{"compound": "ordered Fe₃Sn₀.₅Ge₀.₅", "space_group": "P4/mmm", "method": "HSE06 hybrid DFT", "density of states within about 0.2 eV of the Fermi energy [states/eV per atom]": 0.308, "spin polarization ratio near the Fermi energy [%]": -36.35, "maximum local spin moment [μB]": 3.082}
{"compound": "davemaoite (monocalcium silicate)", "space_group": "Pm3̄m", "method": "DSH", "computed E_gap [eV]": 7.31}
{"compound": "Al2PAs", "space_group": "P-4m2", "system": "-1% biaxial strain in the (110) plane", "method": "r2SCAN meta-GGA", "out-of-plane strain normal to (110) [%]": 0.952}
{"compound": "Ti₄CN₂", "space_group": "I4/mmm", "method": "PET-OMat-S (machine-learned potential)", "C44 [GPa]": 129.6, "νH": 0.246, "longitudinal wave velocity of the polycrystalline aggregate [km/s]": 8.899, "speed of sound (shear waves, polycrystal) [km/s]": 5.162, "Debye temperature (elastic) [K]": 764.1}